DFT results

Within r2SCAN+rVV10, HfCl4 adsorbed on a full inhibitor layer of bis(dimethylamino)dimethylsilane (bound by SiMe2(NMe2)2 + H* → SiC4H12N* + C2H7N; 2.3 per nm²), less one molecule per cell, on hydroxylated m-ZrO₂(1̄11) with 4.5 bridging OH/nm² (1.33 nm² supercell) is found to have a shortest distance from the molecule's Cl to the surface's Zr of 2.70 Å, a shortest distance from the molecule's Hf to the surface's O of 1.98 Å, a precursor Hf height above the top non-hydrogen atom of the undisturbed layer of -1.8 Å and a net Bader charge on the adsorbed molecule of -0.21 e.